Crystal & Symmetry & System & Functional & Remark & Result \\
\hline
titanium tungsten carbide Ti2WC2 & Cm & - & PBEsol & - & density of states within about 0.4 eV of the Fermi level 0.366 states/eV per atom \\
PdGa & Pm-3m & - & r²SCAN+rVV10 & - & density of states within about 0.4 eV of the Fermi level 0.333 states/eV per atom \\
L12 CrPd3 & - & -1.5% uniaxial strain along [001] & r²SCAN+rVV10 & - & density of states within about 0.4 eV of the Fermi level 1.090 states/eV per atom; largest spin moment on one atom 3.527 μB; energy relative to the unstrained cell 1.008 meV/atom; uniaxial stress, positive in tension -1.478 GPa \\
Zr-Pd-Hg-Au compound Zr2Pd4HgAu & Cmmm & - & LDA (VWN) & - & density of states within about 0.4 eV of the Fermi level 0.483 states/eV per atom \\
Sc-Hf-Zr-Ni compound Sc3HfZr2Ni6 & C2/m & - & LDA & doubtful: the cells may differ in a second way, such as a distortion that only some of them made, so their differences needn't come from the stated change & density of states within about 0.4 eV of the Fermi level 0.902 states/eV per atom \\
Ti2C & Pbcn & - & LAK & - & density of states within about 0.4 eV of the Fermi level 0.706 states/eV per atom; energy relative to the Fd-3m structure 60.08 meV/atom \\
CdHgSn2Se2 & Pm & - & LDA & - & density of states within about 0.4 eV of the Fermi level 0.308 states/eV per atom \\
Co-Al-In compound Co5Al2In & I4/mmm & - & WC & - & density of states within about 0.4 eV of the Fermi level 0.991 states/eV per atom; spin polarisation near the Fermi level -40.65 %; largest spin moment on one atom 1.784 μB \\